* orthorhombic Hf<sub>0.5</sub>Zr<sub>0.5</sub>O<sub>2</sub> sandwiched between W(001) electrodes, W atom (bonded to 1 H at 1.85 Å and 10 W at 2.74 to 3.23 Å; bonded to the added H; 3.1 Å into the electrode from the electrode's outer plane that the polarization points away from) at interstitial H (3.0 Å into the electrode from the electrode's outer plane that the polarization points towards) in a stack: LAK ΔSCF on r2SCAN geometries (remark: atoms' shifts narrowly missed their lab check; one small model of the interface) W 4f7/2 CEBE (zero at E<sub>F</sub>, scale calibrated to one measured line) 31.19 eV, W 4f binding energy shift with respect to the average peak position within the electrode without the defect 0.18 eV